According to DFT (LDA), MoReSe4 [P-6m2, #187] (remark: doubtful: it includes the strain energy of another functional's geometry) has a formation energy of -0.42 eV per atom.
At the DFT-PBEsol level, BaCaH4 [P-6m2, #187] (remark: doubtful: it includes the strain energy of another functional's geometry) shows a formation energy of -0.59 eV per atom.
According to r2SCAN+rVV10, insoluble anhydrite (CaSO4) (remark: doubtful: it includes the strain energy of another functional's geometry) has a formation energy of -2.50 eV per atom. When it is measured, the formation enthalpy is -1434.1 kJ/mol, or -2.4773 eV/atom (insoluble form, 298 K).
At the TPSS level, Al2S2Te [I41md, #109] shows a formation energy of -0.91 eV per atom.
At the DFT-PBE level, In3Ag2Au [Amm2, #38] (remark: doubtful: it includes the strain energy of another functional's geometry) shows a formation energy of 0.02 eV per atom.
At the SevenNet-l3i5+D3(BJ) (machine-learned potential) level, SnZnO3 [R3m, #160] shows a formation energy of -1.45 eV per atom.
According to PET-OMAD-S (machine-learned potential), AlLiPBr [R3m, #160] has a formation energy of -0.23 eV per atom.
At the DFT-r2SCAN level, VWZr2N4 [Cm, #8] shows a formation energy of -1.12 eV per atom.
According to DFT-PBEsol, SbGaS2Te [Imm2, #44] has a formation energy of -0.17 eV per atom.
According to DFT (LDA), InB3N4 [Imm2] (remark: doubtful: it includes the strain energy of another functional's geometry) has a formation energy of -0.80 eV per atom.
According to PET-OMAD-S (machine-learned potential), LiLaGeP2 [Pmmm] has a formation energy of -0.75 eV per atom.
At the DFT-PBEsol level, YScTi2O7 [C2] shows a formation energy of -3.41 eV per atom.